GaAl2In3P3Sb3 [Pmm2]
functional: DFT-LDA
remark: doubtful: it includes the strain energy of another functional's geometry
E_f: -0.21 eV atom⁻¹

Ni2Pt2Al3Si5 [Fmm2]
functional: MACE-MPA-0 (machine-learned potential)
E_f: -0.58 eV atom⁻¹

GaB2P3 [Imm2]
functional: SevenNet-l3i5 (machine-learned potential)
E_f: -0.34 eV atom⁻¹

Y8Ag2Ga [C2/m]
functional: MACE-MPA-0 (machine-learned potential)
E_f: -0.22 eV atom⁻¹

TiCoNi4Al4 [Cm]
functional: r2SCAN+rVV10
E_f: -0.60 eV atom⁻¹

ZrSnTe10 [Amm2]
functional: BEEF-vdW
remark: doubtful: it includes the strain energy of another functional's geometry
E_f: -0.18 eV atom⁻¹

CaPd4Sn2 [I4/mcm]
functional: optPBE-vdW
remark: doubtful: it includes the strain energy of another functional's geometry
E_f: -0.62 eV atom⁻¹

Gd2Te3 [Pnma]
functional: r2SCAN meta-GGA
E_f: -1.63 eV atom⁻¹